First-principles data

orthorhombic Pd1 Pt2 Si1 (Cmcm); r2SCAN; average QTAIM charge of Pt -0.69 e; average QTAIM charge of Pd -0.03 e; average QTAIM charge of Si 1.41 e
RbAuUTeSe2 (Cmcm); r²SCAN+rVV10; m*h,a 0.72 m_e; mh* along c 2.3 m_e; hole effective mass along the b axis 40 m_e
monoclinic Au5 F21 Y2 (P2/c); HSE06; theoretical band gap 4.15 eV
hexagonal Re2 Sc1 (P6_3/mmc); r2SCAN; real part ε1 of the complex permittivity for 633 nm light -3.5; imaginary part of the dielectric constant at a wavelength of 633 nm 33
tetragonal Mo1 Sn2 (I4/mcm); r2SCAN; bulk modulus 127 GPa
cubic Al3 Si1 (Pm-3m); r2SCAN; unscreened plasma energy of the conduction electrons 12.24 eV; energy of the lowest-lying plasmon 17.07 eV; −ε1/ε2 at 633 nm 1.4; percentage of solar radiation absorbed by an opaque slab 9 %; visible light transmission (VLT) through a 10 nm film 6 %; absorptive part ε2 of the interband dielectric function averaged from 800 to 2500 nm 62
tetragonal Ag1 Cl6 Cs2 I1 (I4/mmm); r²SCAN+rVV10 shifted to the HSE06 gap; direct optical absorption onset E_onset at 10 μm⁻¹ 0.65 eV; ideal PCE at 0.5 μm absorber thickness (direct transitions only) 13.5 %
Au2Ge2Bi (I4/mmm); r2SCAN; volume 21.3 A^3/atom
vacancy-ordered double perovskite Cs2WCl6; r²SCAN+U+rVV10 shifted to the HSE06 gap; optical absorption coefficient for vertical transitions at a wavelength of 589 nm 0.00 per μm; ideal PCE at 0.5 μm absorber thickness (direct transitions only) 9.4 %
Nd5Co19B6 (P6/mmm); r2SCAN; net magnetic moment excluding 4f moments 18.89 μB per formula unit; non-4f contribution to the magnetisation 0.59 T; percent spin polarization at the Fermi level excluding 4f moments -42
HfV2Al4 (I4/mmm); r2SCAN; Vzz at the Hf nucleus 7.20 ×10²¹ V/m²; Hf-site field-gradient asymmetry parameter 0.00; magnitude of the Hf quadrupole coupling constant 587 MHz; Hf NQR frequency ν_NQR (highest line) 126 MHz; Vzz at the V nucleus -5.78 ×10²¹ V/m²; V-site field-gradient asymmetry parameter 0.00
Eu2SAt2 (R-3m); r²SCAN+rVV10; magnitude of the spin contribution to the europium magnetic moment in the presence of SOC 6.81 μB; net spin magnetic moment including spin–orbit interaction 13.97 μB per formula unit